1. GeSc2SeTe3 [Imm2], (100) slab, 11.6 Å slab: LDA electron affinity (EA) 4.52 eV
2. scandium oxide (Sc2O3) [R3m], (11-20) slab, 8.5 Å slab: PW91 electron affinity (EA) 1.07 eV
3. mercury telluride (HgTe) [P3221], (10-10) slab, 11.0 Å slab: HSE06@PBE electron affinity (EA) 4.06 eV [experiment: HgTe (F-43m): electron affinity = 5.5 eV]
4. 2H epsilon-GaSe, two-dimensional (2D) nanosheet, 2-layer stack: r2SCAN+D3(BJ) electron affinity (EA) 3.73 eV [experiment: GaSe (phase not stated): electron affinity = 3.35 eV]
5. aluminum indium nitride (Al2InN3) [P-3m1], (10-10) slab, 5.2 Å slab: HSE06 (remark: doubtful: the k-points may have missed a band edge, or a crossing of bands) electron affinity (EA) 3.71 eV
6. GeSi3 [P3m1], (11-20) surface, 7.7 Å film, hydrogen-capped: LDA electron affinity (EA) 3.30 eV
7. hexagonal GaTe [P63/mmc], two-dimensional (2D) nanosheet, 2-layer stack: PBE+D3 electron affinity (EA) 4.07 eV
8. berndtite (SnS2) [P-3m1], two-dimensional (2D) nanosheet, 2-layer stack: PBE+D3 electron affinity (EA) 5.26 eV [experiment: SnS2 (P-3m1): electron affinity = 4.16 eV (single crystal, 300 K, slight surface contamination, possible band bending, XPS and IPES)]